| compound | case | method | remark | ΔE<sub>removal</sub> at the most favorable site found, with any ligands drawn from the surface [eV] |
|---|---|---|---|---|
| 4H-SiC(000-1), with one H on each top C atom, after adsorbing 24.4 O per nm² | removal of one surface atom as CO2(g), 0.98 nm² cell | rev-vdW-DF2//r²SCAN+rVV10 | not checked against measurements; a rebuilt layer, which a real surface needn't reach; an upper bound; on the hexagonally stacked one of this polytype's two terraces | 4.70 |
| m-HfO<sub>2</sub>(-111), initially bare, θ(HCl) = 5.3 nm⁻² | removal of one surface atom as HfCl4(g), cell area 1.31 nm² | RPBE//r²SCAN+rVV10 | not checked against measurements; a rebuilt layer, which a real surface needn't reach; an upper bound | 2.98 |